r2SCAN molecular dynamics predicts that the Te knock-on in Sb₂Te₃ (tetradymite structure, bonded to 3 Sb, 140-atom cell at 0 K, at r2SCAN+rVV10's lattice, kicked about 3° off [0001], 53° from pointing at a bonded neighbour, on a line that passes 2.3 Å from the Te atom 3.8 Å ahead, one trajectory after a recoil of 11.9 eV) (remark: an atom ends near the limit at which its site counts as vacant) has a number of surviving Sb vacancies of 1 and a number of surviving Te vacancies of 0.00.